Simulation summary

A-type lanthanum oxide, Sb on the La site, net spin 0 μB at charge +2 and 1 μB at charge +1, in a metastable form at charge +2 by DD-r2SCAN (remark: one charge is never the lowest (negative U); the host also self-traps holes; such barriers missed their lab check, and real ones can be far lower) -> classical hole trapping barrier from configuration-coordinate potential energy curves, defect charge +1 before capture 0.27 eV, activation barrier for capture of a hole at charge +1, Marcus model 0.07 eV